Sn6Au3Ni2Co in C2/m by HSE06 -> mean density of states in a window of roughly ±0.4 eV centred on EF 0.348 states/eV per atom, arithmetic mean of the Voigt and Reuss shear moduli 45.44 GPa, Hill-averaged Young's modulus 120.1 GPa, Voigt-Reuss-Hill Poisson ratio ν_VRH 0.321
Pt2CuCa7O12 in C2 by r²SCAN -> a-axis length 9.145 Å, cell length b 9.310 Å, c-axis length 6.487 Å
AgNi6Fe in P4/mmm, Al-on-Fe substitution (Al(Fe)), substituted fraction x = 1/4 by r²SCAN -> mean density of states in a window of roughly ±0.4 eV centred on EF 0.807 states/eV per atom, electron spin polarization in an energy window around EF -61.74 %, total spin magnetic moment of the cell 23.07 μ_B, maximum local spin moment 3.082 μ_B
AlFe3V2 in P4/mmm, (110) surface, 8.0 Å thick layer by PBEsol -> net spin moment 0.00 μB/atom
Al4ZnNi in I4_1/amd, (110) surface, 10.2 Å thick layer by r²SCAN -> mean density of states in a window of roughly ±0.2 eV centred on EF 0.390 states/eV per atom
PtCaP in P-6m2, (11-20) surface, 22.1 Å thick layer by optB86b-vdW -> mean density of states in a window of roughly ±0.2 eV centred on EF 0.487 states/eV per atom
Sn3GeSi6 in Cm, P substituting for Si (site 3 of 6), 1 in 18 by MACE-MPA-0 (machine-learned potential) -> substitutional energy 0.04 eV
Co2BaB2 in I4/mmm, neutral B monovacancy (V(B)), 25 atoms per supercell by HISS -> mean density of states in a window of roughly ±0.4 eV centred on EF 0.340 states/eV per atom